[r2SCAN+rVV10] a single Ir adatom at an A step (with a square microfacet) of Au(111) (remark: this method missed its lab check on metal adatoms; the adatom is metastable, as it's lower once it enters or rearranges the surface): adsorption energy of the adatom attached to the step from the lower terrace, free-atom reference (negative = bound) = -4.855 eV